GaAl3As4 [P-43m] was studied in DFT-PBEsol, where its density equals 4.086 g/cm³, its mean distance to the nearest neighbour equals 2.458 Å, its lattice constant a equals 5.678 Å and its mean distance from the Ga site to its 4 nearest neighbours equals 2.460 Å.

Cu3Au-type PtCu$_3$ (+2.4% uniaxial deformation along [001]) was studied in DFT-PBEsol, where its density equals 12.92 g/cm³, its mean distance to the nearest neighbour equals 2.569 Å, its shortest distance from Pt to its first shell of neighbours equals 2.569 Å, its longest distance from Pt to its first shell of neighbours equals 2.613 Å and its mean transverse strain equals -0.945 %.